DFT results

When CuInSeS [Cc] (P1 order with 67% unlike pairs) is calculated with HISS (remark: doubtful: it includes the strain energy of another functional's geometry), the energy relative to the Cc order is 0.054 meV/atom.